We ran harmonic transition-state theory on r2SCAN+rVV10//rev-vdW-DF2 on the bond-breaking step HCOOH* → HCOO* + hydrogen adatom on molybdenum (110) with a preadsorbed C6H6 density of 1.7 nm⁻² (lateral cell area: 1.75 nm²) (remark: the same calculation in rev-vdW-DF2 missed its lab check on clean surfaces' barriers; any barrier to entering the layer is left out) and found that its log₁₀ of the reaction probability per gas-surface collision at 300 °C, without blocking by the layer is 0.0. We ran harmonic transition-state theory on optB88-vdW//rev-vdW-DF2 on HCHO* → HCO* + H* on Ru(0001) at a TMM precoverage of 2.9 nm⁻² (1.02 nm² cell, tmm: trimethylenemethane) (remark: the same calculation in rev-vdW-DF2 missed its lab check on clean surfaces' barriers; any barrier to entering the layer is left out) and found that its log₁₀ of the reaction probability per gas-surface collision at 300 °C, without blocking by the layer is 0.0. When the dissociation step O2(a) → 2 O(a) over Rh(211) with a Cp ligand density of 1.7 nm⁻² (lateral cell area: 1.78 nm²) is calculated with harmonic transition-state theory on rev-vdW-DF2 (remark: this method missed its lab check on clean surfaces' barriers; the search may have missed a lower arrangement of the layer; any barrier to entering the layer is left out), the log₁₀ of the reaction probability per gas-surface collision at 300 °C, without blocking by the layer is 0.0. We ran harmonic transition-state theory on optB88-vdW//rev-vdW-DF2 on the reaction Ir(C2H4)2(Cp)* → Ir(C2H4)2* + (Cp)* on Ir(211) precovered with 7.7 NH per nm² (lateral cell area: 1.82 nm²) (remark: the same calculation in rev-vdW-DF2 missed its lab check on clean surfaces' barriers; may be too fast, as any rise to the separated fragments isn't counted) and found that its log₁₀ of the reaction probability per gas-surface collision at 300 °C, without blocking by the layer is -1.5. When the reaction Ti(C6H6)2* → Ti(C6H6)* + C6H6* on Si-terminated C54-TiSi2(111) precovered with 1.7 C6H6 per nm² (lateral cell area: 1.82 nm²) is calculated with harmonic transition-state theory on RPBE//rev-vdW-DF2 (remark: the path may rise further; any barrier to entering the layer is left out; only an estimate, as no saddle converged; may be too fast, as any rise to the separated fragments isn't counted), the log₁₀ of the reaction probability per gas-surface collision at 300 °C, without blocking by the layer is -14.4.